| Formula | Symmetry | Case | Method | Remark | Result |
|---|---|---|---|---|---|
| HZO (HfZrO4) | P21, No. 4 | Pt on the Zr site, ordered alloy, under the most favorable growth conditions for the defect, Δμ_Pt = 0 eV and Δμ_Zr = -9.04 eV relative to the elemental phases | r2SCAN with HSE06 band edges | not checked against measurements | defect formation energy ΔH_D,q (q = -3, E_F = E_V) 11.93 eV; defect formation energy ΔH_D,q (q = -4, E_F = E_V) 15.40 eV; defect formation energy at mid-gap 1.51 eV |
| ferroelectric orthorhombic hafnia | - | Na on the Hf site, dopant-favourable growth limit, (Δμ_Na, Δμ_Hf) = (-2.32, -9.15) eV with respect to the elements | r2SCAN with HSE06 band edges | not checked against measurements | defect formation energy ΔH_D,q (q = +1, E_F = E_V) 4.08 eV |
| ScAl7N8 | Cm, No. 8 | Pt on the Sc site, ordered alloy, elemental reference states for all atomic chemical potentials | HSE06 | a hybrid suits this metal reservoir poorly; not checked against measurements | defect formation energy ΔH_D,q (q = -1, E_F = E_V) 10.57 eV; defect formation energy ΔH_D,q (q = -2, E_F = E_V) 14.27 eV; defect formation energy ΔH_D,q (q = -3, E_F = E_V) 18.58 eV |
| MgZn3Se4 | P-43m, No. 215 | C interstitial defect, ordered alloy, under the most favorable growth conditions for the defect, Δμ_C = 0 eV relative to the elemental phase | r2SCAN with HSE06 band edges | a lower state may be missing; not checked against measurements | defect formation energy ΔH_D,q (q = +3, E_F = E_V) 3.93 eV; defect formation energy ΔH_D,q (q = +2, E_F = E_V) 3.62 eV; defect formation energy ΔH_D,q (q = +1, E_F = E_V) 4.11 eV; defect formation energy ΔH_D,q (q = 0, E_F = E_V) 5.32 eV; defect formation energy ΔH_D,q (q = -1, E_F = E_V) 7.36 eV; defect formation energy ΔH_D,q (q = -2, E_F = E_V) 10.12 eV |
| MgZnSe2 | P-4m2, No. 115 | Re on the Zn site, ordered alloy, Δμ_Re = 0 eV and Δμ_Zn = 0 eV relative to the elemental phases | r2SCAN+rVV10 with HSE06 band edges + a polaron self-interaction correction | not checked against measurements | defect formation energy ΔH_D,q (q = 0, E_F = E_V) 5.25 eV |
| cubic scandia | Ia-3, No. 206 | Sr on the Sc site, at the 8a Wyckoff position, CN = 6 (O), d_avg = 2.12 Å, growth conditions most favourable for incorporation, Δμ(Sr) = -5.11 eV, Δμ(Sc) = -8.01 eV, zero = pure element | r2SCAN with HSE06 band edges | a lower state may be missing; not checked against measurements | defect formation energy ΔH_D,q (q = -1, E_F = E_V) 3.60 eV; defect formation energy at mid-gap 0.76 eV |
| InAlP2 | P-4m2 | B on In's site, in the growth that favours it most, with chemical potentials relative to the elements of -0.26 eV for B and -0.05 eV for In | r2SCAN with HSE06 band edges | not checked against measurements | defect formation energy ΔH_D,q (q = +2, E_F = E_V) 2.21 eV; defect formation energy ΔH_D,q (q = 0, E_F = E_V) 1.73 eV; defect formation energy at mid-gap 1.73 eV |
| α-germanium monoselenide | Pnma, No. 62 | vanadium on the Ge site, dopant-favourable growth limit, (Δμ_V, Δμ_Ge) = (-1.89, 0) eV with respect to the elements | r2SCAN+rVV10 with HSE06 band edges | the defect may not keep this charge in a larger cell; not checked against measurements | defect formation energy ΔH_D,q (q = +2, E_F = E_V) 1.74 eV; defect formation energy ΔH_D,q (q = +1, E_F = E_V) 1.38 eV; defect formation energy ΔH_D,q (q = -3, E_F = E_V) 5.99 eV |
| CuAu-ordered GaAlAs2 | P-4m2 | Re on Al's site, an ordered alloy, in the growth that favours it most, with chemical potentials relative to the elements of 0 eV for Re and -1.09 eV for Al | r2SCAN with HSE06 band edges | the defect may not keep this charge in a larger cell; not checked against measurements | defect formation energy ΔH_D,q (q = +3, E_F = E_V) 2.46 eV; defect formation energy ΔH_D,q (q = -2, E_F = E_V) 6.56 eV; defect formation energy ΔH_D,q (q = -3, E_F = E_V) 8.89 eV |
| WO3 | P21/c | Y on W's site, in the growth that favours it most, with chemical potentials relative to the elements of -8.69 eV for Y and -5.96 eV for W | r2SCAN with HSE06 band edges | not checked against measurements | defect formation energy ΔH_D,q (q = -1, E_F = E_V) 6.59 eV |
| Ga7AlAs8 | F-43m | Sn on Ga's site, an ordered alloy, on the 4a site with 4 As neighbours at a mean 2.46 Å, in the growth that favours it most, with chemical potentials relative to the elements of 0 eV for Sn and -0.75 eV for Ga | r2SCAN with HSE06 band edges | not checked against measurements | defect formation energy ΔH_D,q (q = +1, E_F = E_V) -0.49 eV; defect formation energy ΔH_D,q (q = -1, E_F = E_V) 3.20 eV; defect formation energy at mid-gap 0.25 eV |
| rhombohedral YOF | R-3m | Rh on Y's site, with the pure elements as reservoirs | HSE06 | a hybrid suits this metal reservoir poorly; not checked against measurements | defect formation energy ΔH_D,q (q = -1, E_F = E_V) 12.54 eV; defect formation energy ΔH_D,q (q = -2, E_F = E_V) 16.28 eV; defect formation energy ΔH_D,q (q = -3, E_F = E_V) 22.10 eV; defect formation energy ΔH_D,q (q = -4, E_F = E_V) 28.13 eV |
| zircon (ZrSiO4) | - | Be on the Si site, dopant-favourable growth limit, (Δμ_Be, Δμ_Si) = (-4.85, -7.11) eV with respect to the elements | r2SCAN with HSE06 band edges + a polaron self-interaction correction | not checked against measurements | defect formation energy ΔH_D,q (q = -1, E_F = E_V) 5.15 eV |
| Bi3SbTe6 | R-3m | interstitial Li, an ordered alloy, in the growth that favours it most, with chemical potentials relative to the elements of -1.66 eV for Li | r2SCAN+rVV10 with HSE06 band edges | a lower state may be missing; not checked against measurements | defect formation energy ΔH_D,q (q = +1, E_F = E_V) -0.04 eV; defect formation energy at mid-gap 0.31 eV |
| Al7BN8 | Cm | interstitial W, an ordered alloy, in the growth that favours it most, with chemical potentials relative to the elements of 0 eV for W | r2SCAN with HSE06 band edges | a lower state may be missing; an unsure finite-size correction; not checked against measurements | defect formation energy ΔH_D,q (q = +5, E_F = E_V) -2.98 eV; defect formation energy ΔH_D,q (q = +3, E_F = E_V) -0.30 eV |
| Mg3CdTe4 | P-43m | C on Mg's site, an ordered alloy, with the pure elements as reservoirs | HSE06 | not checked against measurements | defect formation energy ΔH_D,q (q = -2, E_F = E_V) 11.80 eV; defect formation energy ΔH_D,q (q = -3, E_F = E_V) 14.54 eV |